Computed values

MoLi2O4 (space group I-42m, #121) was studied in r2SCAN, where its density ρ equals 3.10 g cm⁻³ and its E_coh equals 5.14 eV per atom. When MoLi2O4 (R-3) is measured, the density is 3.03 g/cm³ (single crystal).
Within r2SCAN+rVV10, BeNaN (space group R-3m, #166) is found to have a density ρ of 2.15 g cm⁻³, a decomposition energy ΔE_d (compound minus competing phases) of 192 meV per atom, an E_coh of 3.85 eV per atom and an electronic density of states at the Fermi level N(E_F) of 0.27 per eV per atom.
CuCsTe4 (space group P212121, #19) was studied in r2SCAN+rVV10, where its density ρ equals 5.58 g cm⁻³, its decomposition energy ΔE_d (compound minus competing phases) equals 3 meV per atom and its E_coh equals 2.89 eV per atom.
Cd(NH3)I2 (space group R3m) was studied in optB86b-vdW, where its density ρ equals 3.72 g cm⁻³ and its decomposition energy ΔE_d (compound minus competing phases) equals 42 meV per atom.
Mn3CuTlS4 (space group Cmme, #67) was studied in r2SCAN, where its density ρ equals 4.43 g cm⁻³, its decomposition energy ΔE_d (compound minus competing phases) equals 60 meV per atom and its E_coh equals 3.87 eV per atom.
Within r2SCAN+rVV10, TaSiICl7 (space group Pm, #6) is found to have a density ρ of 3.41 g cm⁻³, a decomposition energy ΔE_d (compound minus competing phases) of 26 meV per atom and an E_coh of 3.79 eV per atom.
U4Ba3O13 (space group I4/mmm, #139) was studied in r2SCAN, where its density ρ equals 8.16 g cm⁻³, its decomposition energy ΔE_d (compound minus competing phases) equals 152 meV per atom and its E_coh equals 6.64 eV per atom.
TlMnSe2 (space group I-4m2) was studied in r2SCAN, where its density ρ equals 6.58 g cm⁻³, its E_coh equals 3.16 eV per atom and its electronic density of states at the Fermi level N(E_F) equals 0.44 per eV per atom.
Os2LaP2 (space group I4/mmm, #139) was studied in r2SCAN, where its density ρ equals 10.71 g cm⁻³, its decomposition energy ΔE_d (compound minus competing phases) equals 32 meV per atom, its E_coh equals 6.27 eV per atom and its electronic density of states at the Fermi level N(E_F) equals 0.56 per eV per atom.
Within r2SCAN, Ga2PdLa (space group Cmcm, #63) is found to have a density ρ of 7.74 g cm⁻³, a decomposition energy ΔE_d (compound minus competing phases) of 55 meV per atom, an E_coh of 4.22 eV per atom and an electronic density of states at the Fermi level N(E_F) of 0.47 per eV per atom.
TiGe2O6 (space group P42/mnm, #136) was studied in r2SCAN, where its density ρ equals 5.50 g cm⁻³, its decomposition energy ΔE_d (compound minus competing phases) equals 34 meV per atom and its E_coh equals 5.56 eV per atom.
Within PBE, NiTm2Ge3 (space group Fmmm, #69) is found to have a density ρ of 8.82 g cm⁻³, a decomposition energy ΔE_d (compound minus competing phases) of 35 meV per atom and an electronic density of states at the Fermi level N(E_F) of 0.43 per eV per atom.
Na4Si5N8 (space group P21212, #18) was studied in r2SCAN, where its density ρ equals 3.09 g cm⁻³, its decomposition energy ΔE_d (compound minus competing phases) equals 39 meV per atom and its E_coh equals 4.93 eV per atom.
Within r2SCAN, NaTl2LuF6 (space group Fm-3m) is found to have a density ρ of 7.17 g cm⁻³, a decomposition energy ΔE_d (compound minus competing phases) of 15 meV per atom and an E_coh of 4.59 eV per atom.
Within r2SCAN+rVV10, Gd2CBr (space group P63/mmc) is found to have a density ρ of 7.96 g cm⁻³, a decomposition energy ΔE_d (compound minus competing phases) of -60 meV per atom, an E_coh of 5.59 eV per atom and an electronic density of states at the Fermi level N(E_F) of 0.25 per eV per atom.
ZrBaF6 (space group Cmme, #67) was studied in r2SCAN, where its density ρ equals 4.74 g cm⁻³, its decomposition energy ΔE_d (compound minus competing phases) equals 9 meV per atom and its E_coh equals 5.79 eV per atom.
Within r2SCAN, IrTaB4 (space group Pmma, #51) is found to have a density ρ of 12.01 g cm⁻³, an E_coh of 7.00 eV per atom and an electronic density of states at the Fermi level N(E_F) of 0.29 per eV per atom.
PaNiOs (space group Imma) was studied in r2SCAN, where its density ρ equals 16.34 g cm⁻³, its decomposition energy ΔE_d (compound minus competing phases) equals 17 meV per atom, its E_coh equals 6.78 eV per atom and its electronic density of states at the Fermi level N(E_F) equals 0.93 per eV per atom.
BeB2N2 (space group P3m1, #156) was studied in r2SCAN, where its density ρ equals 3.01 g cm⁻³, its decomposition energy ΔE_d (compound minus competing phases) equals 491 meV per atom and its E_coh equals 5.81 eV per atom.
SbBr2Cl (space group Pnma, #62) was studied in r2SCAN+rVV10, where its density ρ equals 4.14 g cm⁻³ and its E_coh equals 2.57 eV per atom.
LiNiSbO4 (space group Imma) was studied in r2SCAN, where its density ρ equals 5.35 g cm⁻³, its decomposition energy ΔE_d (compound minus competing phases) equals 4 meV per atom and its E_coh equals 4.53 eV per atom.
Within r2SCAN, GaMnRh2 (space group Fm-3m, #225) is found to have a density ρ of 10.04 g cm⁻³.
Within r2SCAN, TaNF (space group I4/m, #87) is found to have a density ρ of 8.78 g cm⁻³, a decomposition energy ΔE_d (compound minus competing phases) of 205 meV per atom, an E_coh of 6.52 eV per atom and an electronic density of states at the Fermi level N(E_F) of 0.13 per eV per atom.
ZnCd2MgPo4 (space group I-42m, #121) was studied in r2SCAN+rVV10, where its density ρ equals 6.70 g cm⁻³, its decomposition energy ΔE_d (compound minus competing phases) equals 8 meV per atom and its E_coh equals 2.39 eV per atom.